Relaxed structures from a DFT study of these cases:
- a (001) superlattice of rock-salt MgO and ZnO; 2 and 1 cation planes in turn, stress-free
- wurtzite ZnO; stress-free

They can include metastable forms, forms that only their symmetry keeps from distorting, and reference structures, such as a clean host or a free molecule. Many lattices were held, and may come from another functional. Learned potentials proposed many of the starting structures, and made any amorphous part.

A crystal, started in the rock salt structure (Mg2ZnO3), relaxed in PBEsol with the lattice free:
{"group": "I4/mmm", "cell": {"a": 2.994, "c": 12.671}, "sites": [["Mg", "4e", 0, 0, 0.1655], ["O", "2a", 0, 0, 0], ["O", "4e", 0, 0, 0.332], ["Zn", "2b", 0, 0, 0.5]]}

A crystal, started in the rock salt structure (Mg2ZnO3), relaxed in r2SCAN+rVV10 with the lattice free:
{"group": "I4/mmm", "cell": {"a": 2.981, "c": 12.626}, "sites": [["Mg", "4e", 0, 0, 0.1658], ["O", "2a", 0, 0, 0], ["O", "4e", 0, 0, 0.3317], ["Zn", "2b", 0, 0, 0.5]]}

A crystal, started in the rock salt structure (Mg2ZnO3), relaxed in LDA with the lattice free:
{"group": "I4/mmm", "cell": {"a": 2.959, "c": 12.525}, "sites": [["Mg", "4e", 0, 0, 0.1656], ["O", "2a", 0, 0, 0], ["O", "4e", 0, 0, 0.332], ["Zn", "2b", 0, 0, 0.5]]}
